Simulation summary

Crystal; Symmetry; Case; Method; Remark; Result
Ti₇PdGe₄; P-3m1; -; MACE-MPA-0 (machine-learned potential); -; "C11 210.4 GPa; C12 176.7 GPa; C13 79.87 GPa; C33 264.9 GPa; C44 22.62 GPa"
AgCrRh2; P4/mmm; on the lattice of MgCrRh2; DFT (PBEsol); doubtful: a control may not isolate what it is meant to, or may not be quite as described; "C11 193.9 GPa; C12 245.1 GPa; C13 209.5 GPa; C33 229.9 GPa; C44 121.3 GPa"
MgCoHf₂; F-43m; -; PET-OMat-S (machine-learned potential); -; "C11 88.54 GPa; C12 93.25 GPa; C44 -6.82 GPa"
IrLi₂CuH₆; P-3m1; -; SevenNet-0 (machine-learned potential); -; "C11 47.83 GPa; C12 18.81 GPa; C13 8.89 GPa; C33 153.1 GPa; C44 -0.25 GPa"